Calculated properties

Compound; Space group; System; experiment; Method; Remark; Result
CdPbS2; P1, #1; neutral S-on-Pb antisite (S_Pb) (site 3 of 3), 24-atom cell, from the pure elements; -; r2SCAN; -; defect formation energy 2.22 eV
AsBaF (100) surface; Cmcm, #63; 8.9 Å film; -; r2SCAN; -; "mean nearest-neighbour (NN) spacing 2.517 angstrom; slab thickness d between the centres of the outermost atoms 6.741 angstrom; shortest interatomic contact 2.458 angstrom"
Rb2CdFCl3; Immm; (100) surface, 11.1 Å film; -; r2SCAN; -; electron affinity χ 2.32 eV
BiF6Fr2 (10-10) surface; P-3m1, #164; 11.4 Å film; -; r2SCAN+SOC; doubtful: the average over energy may be far from the value at the Fermi level itself, and can even change the other way; average DOS within approximately ±0.2 eV of the Fermi level 0.576 states/eV per atom
Mo3PtSe4Te4; R3m, #160; -; -; HSE06; doubtful: it includes the strain energy of another functional's geometry; ΔEf -0.46 eV atom⁻¹
Pd6Ge2S; P-62m; (10-10) surface, 6.0 Å film; -; r2SCAN+SOC; -; work function 4.78 eV
MgNi2O4; Cmcm, #63; Ni-site Sn (Sn_Ni), 1 in 12; -; BLYP; doubtful: it includes the strain energy of another functional's geometry; energy of substitution -1.34 eV
Ni3Ga2Al; P-3m1; Si substituting for Ga, 1 in 12; -; AM05; -; average DOS within approximately ±0.4 eV of the Fermi level 0.420 states/eV per atom
Au2Te2Y7; Imm2, #44; neutral Te-site vacancy (V_Te) (8-fold site), 33-atom cell; -; PBEsol; -; average DOS within approximately ±0.4 eV of the Fermi level 1.024 states/eV per atom
gamma-Ni (110) surface; -; 6.1 Å film; Ni (Fm-3m): mean surface energy 2.28 J/m²; PBEsol; -; surface energy σ 2.68 J m-2
NaInGe2O6; C2/c; neutral O vacancy (3-fold site), 40-atom cell; -; HISS; -; "calculated largest energy gap near the Fermi level 4.168 eV; calculated energy of the lowest unoccupied state relative to the highest occupied state 4.168 eV"
CCaNNi; P4/nmm, #129; -; -; r2SCAN; -; ΔEf -0.61 eV atom⁻¹
MnSi2V5; P-4m2, #115; -; -; HSE06; doubtful: the average over energy may be far from the value at the Fermi level itself, and can even change the other way; average DOS within approximately ±0.4 eV of the Fermi level 0.444 states/eV per atom
CdZn3Se2Te2; Pmm2; As substituting for Se (next to 4 Zn), 1 in 8; -; r2SCAN; -; energy of substitution 1.95 eV
AsScTe; -; (010)-oriented film, about 8 Å thick (on the ordered crystal's own axes), with P for the outermost As; -; HSEsol; -; calculated minimum vertical band gap 0.421 eV
O4SnZr (001) surface; C2/c, #15; 5.7 Å film; -; HSE06; -; calculated minimum vertical band gap 3.749 eV